First-principles data

Calculations on silicon in an interstitial position (Siᵢ) in zinc-blende boron phosphide (in the q = +2 charge state) with DFT-HSE06 (remark: from a small supercell, whose images affect the defect strongly; the force constants are rough) yield a stretching force constant between Si and B (the 4 nearest B) of 7.9 eV/Å² and a stretching force constant between Si and P (the 6 nearest P) of 6.5 eV/Å².